Calculated properties

- GaSe, free-standing 2D crystal: HSE06@PBE EA 3.45 eV
- YSb3Te6, free-standing 2D crystal: BLYP (remark: doubtful) EA 3.99 eV
- GeTe, free-standing 2D crystal: HSE06@PBE EA 3.20 eV
- ordered SbOCl0.5Br0.5, free-standing 2D crystal: PBEsol+D3 EA 4.93 eV
- GeNBr, sheet, on the lattice of TiNBr: GGA-PBEsol EA 5.38 eV
- CoNiBr4, free-standing 2D crystal, +0.75% biaxial strain in its plane: GGA-PBE EA 5.61 eV
- PbSe, free-standing 2D crystal, +1.2% biaxial strain in its plane: optB88-vdW EA 3.38 eV
- In3GaSe3S, sheet, -1.2% biaxial strain in its plane: GGA-PBE (remark: doubtful) EA 4.23 eV
- MgSc2Se4, sheet: GGA-PBEsol EA 4.18 eV
- GeSSe, sheet, +1.2% uniaxial strain in its plane, at right angles to a shortest lattice vector: PW91 (remark: doubtful) EA 5.67 eV
- CdI2, sheet, -2% biaxial strain in its plane: r²SCAN EA 3.70 eV
- GeSb2Se4, free-standing 2D crystal: LDA (remark: doubtful) EA 4.82 eV
- GeS, free-standing 2D crystal, -3% biaxial strain in its plane: HSE06@PBE EA 3.19 eV
- PbSb2Te4, sheet: GGA-PBEsol EA 4.34 eV
- Ga6TeSe2S3, free-standing 2D crystal, -1.6% uniaxial strain along a shortest lattice vector: r2SCAN+D3(BJ) (remark: doubtful) EA 3.85 eV
- HfSSe, free-standing 2D crystal: r²SCAN EA 5.13 eV